First-principles data

Calculations on an In atom (bonded to 5 O at 2.04 to 2.39 Å) in amorphous phase of InGaZnO4 (270 K/ps quench) (defect-free, quenched sample 2) with r2SCAN with semicore states (remark: such values missed their lab check, which had only other elements; a learned potential made the glass) yield a ¹¹⁵In NMR quadrupolar coupling parameter C_Q of 194 MHz. With optB88-vdW//r2SCAN+rVV10, we obtain for dicarbonyl(cyclopentadienyl)(ethyl)ruthenium adsorbed on a full inhibitor layer of bis(dimethylamino)dimethylsilane (bound by SiMe2(NMe2)2 + H* → SiC4H12N* + C2H7N; 0.7 per nm²) on SiOCH model surface of methylated a-SiO2 (2.8 Si-CH3/nm², 1.4 OH/nm²) (1.45 nm² cell) (remark: not checked against measurements; one patch of a glass that a learned potential made; the slab may have a lower form) an energy change on adsorption of the intact molecule (negative if bound) of -0.88 eV.